Simulation summary

half-Heusler PtScSb / PBEsol / harmonic mean of the directional hole effective masses 0.226 m_e
RbCdIrBr4Cl2 [C2] / TM / harmonic mean of the directional hole effective masses 2.282 m_e / ΔH_mix relative to RbCdIrCl6 (P312) and RbCdIrBr6 (P312) -2.338 meV atom⁻¹
monoclinic ordered LaTa0.5Nb0.5O4 [Cm, monoclinic] / r2SCAN (remark: doubtful) / harmonic mean of the directional hole effective masses 2.631 m_e
tetragonal ordered Cs0.25K0.75H [I4/mmm, tetragonal] / r²SCAN+D3(BJ) / harmonic mean of the directional hole effective masses 0.912 m_e